{"formula": "tetragonal MgAu2Bi", "sg": "P4/mmm, tetragonal", "case": "neutral Au-on-Mg antisite defect (AuMg), 32-atom cell, from the pure elements", "xc": "PET-MAD-S 1.6 (machine-learned potential)", "formation energy [eV]": 1.39}